monoclinic SrYb2(PO4)2·2H2O (C2/m, #12) was studied in r²SCAN, where its DOS at the Fermi level equals 0.17 per eV per atom.
La2Zn2Ge (C2/m) was studied in r²SCAN, where its DOS at the Fermi level equals 0.28 per eV per atom.
Within r2SCAN+rVV10, monoclinic MnTiTe4 (P2/m, #10) is found to have a DOS at the Fermi level of 0.43 per eV per atom.
Pd2CuAg3 (P-1) was studied in r²SCAN, where its DOS at the Fermi level equals 0.30 per eV per atom.
Within r²SCAN, Sc4Pt5Cu (P4/mmm) is found to have a DOS at the Fermi level of 0.34 per eV per atom.
Within r²SCAN, tetragonal Sr2Ag2Au4Al (I4/mmm, #139) is found to have a DOS at the Fermi level of 0.31 per eV per atom.
tetragonal Y4Rh3Cu (P4/mmm, #123) was studied in r²SCAN, where its DOS at the Fermi level equals 0.59 per eV per atom.
Ni2PdAl2 (P4/mbm) was studied in r²SCAN, where its DOS at the Fermi level equals 0.39 per eV per atom.
orthorhombic YOsB4 (Pbam, #55) was studied in r²SCAN, where its DOS at the Fermi level equals 0.14 per eV per atom.
tetragonal Y5Ge3 (I4/mcm, #140) was studied in r²SCAN, where its DOS at the Fermi level equals 0.66 per eV per atom.
Within r²SCAN, orthorhombic La2Au3Si3 (Pmmn, #59) is found to have a DOS at the Fermi level of 0.39 per eV per atom.
orthorhombic TaNbW (Fmm2, #42) was studied in r²SCAN, where its DOS at the Fermi level equals 0.93 per eV per atom.
Within r2SCAN+U, BiFe6O2(PO4)6 (Pm) is found to have a DOS at the Fermi level of 0.17 per eV per atom.
Within r²SCAN, orthorhombic Ag3OF2 (Pnma, #62) is found to have a DOS at the Fermi level of 0.34 per eV per atom.
monoclinic Ba2Al2Bi3 (C2/m, #12) was studied in r2SCAN+rVV10, where its DOS at the Fermi level equals 0.21 per eV per atom.
Within r²SCAN, Mg4Ag3Au (R-3m) is found to have a DOS at the Fermi level of 0.28 per eV per atom.
orthorhombic Sr6Ag5In (Immm, #71) was studied in r²SCAN, where its DOS at the Fermi level equals 0.74 per eV per atom.
Within r²SCAN, tetragonal La3AgIn2 (P4/mmm, #123) is found to have a DOS at the Fermi level of 0.69 per eV per atom.
Within r²SCAN, rhombohedral Ag3ZnCr8Se16 (R3m, #160) is found to have a DOS at the Fermi level of 0.35 per eV per atom.
LaMgGa4 (P6/mmm) was studied in r²SCAN, where its DOS at the Fermi level equals 0.29 per eV per atom.
monoclinic Ta9W (P21/m, #11) was studied in r²SCAN, where its DOS at the Fermi level equals 1.10 per eV per atom.
Within r²SCAN, tetragonal Y4Rh3Ir (P4/mmm, #123) is found to have a DOS at the Fermi level of 0.35 per eV per atom.
Within r²SCAN, hexagonal YCu2In3 (P6/mmm, #191) is found to have a DOS at the Fermi level of 0.33 per eV per atom.
Within r²SCAN, Ti2Mn4Al3C3 (C2/c) is found to have a DOS at the Fermi level of 0.41 per eV per atom.
Within r²SCAN, hexagonal IrZnIn2 (P63/mmc, #194) is found to have a DOS at the Fermi level of 0.21 per eV per atom.
orthorhombic YZrAl2 (Pmmm, #47) was studied in r²SCAN, where its DOS at the Fermi level equals 0.60 per eV per atom.
Within r²SCAN, monoclinic Y6C2PTe3 (C2/m, #12) is found to have a DOS at the Fermi level of 0.24 per eV per atom.
Within r2SCAN+rVV10, LiAc6Si2S14 (P3) is found to have a DOS at the Fermi level of 0.47 per eV per atom.
orthorhombic YbFe2Al10 (Cmcm, #63) was studied in r²SCAN, where its DOS at the Fermi level equals 0.38 per eV per atom.
tetragonal NaMgZnF6 (P42nm, #102) was studied in r²SCAN, where its DOS at the Fermi level equals 0.77 per eV per atom.
orthorhombic LaCu2SnN (Cmcm, #63) was studied in r²SCAN, where its DOS at the Fermi level equals 0.26 per eV per atom.
Within r²SCAN, orthorhombic LaRhIn4 (Cmcm, #63) is found to have a DOS at the Fermi level of 0.35 per eV per atom.